{"compound": "TaGeSi", "space_group": "I4mm", "method": "LDA (VWN)", "D(E) averaged from about 0.2 eV below to about 0.2 eV above E_F [states/eV per atom]": 0.280}